Simulation summary

formula; symmetry; case; method; remark; result
Ca2Ag3AlSn4; P-4m2, tetragonal; neutral Ca vacancy (V_Ca), 30-site supercell; r2SCAN meta-GGA; -; near-Fermi-level density of states (DOS, window half-width ≈ 0.4 eV) 0.269 states/eV per atom
Ni6Zn2Ge; P-62m; neutral O interstitial, 27-atom cell, from the pure elements; DFT (PBEsol); -; formation energy 0.47 eV
Pt3Ag2; I4/mmm, tetragonal; -; r2SCAN meta-GGA; -; volume 16.0 Å3/atom
anti-NiAs-type NbN; -; Co at the Nb position (Co_Nb), on 1 of 24 sublattice sites; r2SCAN meta-GGA; -; substitutional energy 3.20 eV
HfFe4Ni; F-43m; -; HSE06 hybrid DFT; -; "near-Fermi-level density of states (DOS, window half-width ≈ 0.4 eV) 0.568 states/eV per atom; near-EF spin polarization -41.53 %; highest spin magnetic moment among all atomic sites 2.933 μ_B; alloy formation enthalpy from the F-43m parent compounds HfFe5 and HfNi5 152.4 meV atom⁻¹"
Sc6S5; C2/m, monoclinic; neutral Sc vacancy (V_Sc) (site 2 of 2), 33-atom supercell, S-rich conditions; PET-OMat-S (machine-learned potential); -; formation energy -1.85 eV
Pd7In; I4/mmm, tetragonal; (100) facet, t_film = 7.8 Å; HSE06 hybrid DFT; -; work function 4.95 eV
SrP2; P21/c; (001) surface, 8.9 Å film; sX-LDA; doubtful: the cells may differ in a second way, such as a distortion that only some of them made, so their differences needn't come from the stated change; EA 3.29 eV
CrS2; R3m; sheet, 2 layers; HISS; -; calculated energy gap 1.09 eV
MgAg2SnSe4; I-42m; Bi substituting for Sn, 1 in 4; HSE06 hybrid DFT; -; "calculated widest gap in the density of states around EF 0.516 eV; calculated energy gap between occupied and unoccupied states 0.000 eV"
Ti3Ge; Cmcm, orthorhombic; (001) facet, t_film = 9.1 Å; DFT (PBEsol); -; calculated energy gap 0.00 eV
LiFeTi2O6; R3, rhombohedral; Na at the Li position (Na_Li), on 1 of 4 sublattice sites; r2SCAN+rVV10; not the ground state; "calculated widest gap in the density of states around EF 1.843 eV; calculated energy gap between occupied and unoccupied states 1.843 eV"
MgZrIrIn; F-43m; (110) surface, 4.6 Å film; HSE06 hybrid DFT; doubtful: the k-mesh, or the interpolation on it, may be too coarse; work function 3.85 eV
Sc5Ru4In; P4/mmm, tetragonal; (101) facet, t_film = 6.3 Å; HISS; doubtful; near-Fermi-level density of states (DOS, window half-width ≈ 0.2 eV) 0.424 states/eV per atom
WMo3S2Te6; Cm, monoclinic; neutral Te vacancy (V_Te) (site 1 of 6), 24-site supercell; r2SCAN+rVV10; -; "average outward movement of the atoms coordinating the defect site -0.033 angstrom; largest displacement magnitude among host-lattice atoms 0.094 angstrom"
AgCu4In; F-43m, cubic; neutral Ag vacancy (V_Ag), 24-site supercell; rMS-RPBEl; -; near-Fermi-level density of states (DOS, window half-width ≈ 0.4 eV) 0.357 states/eV per atom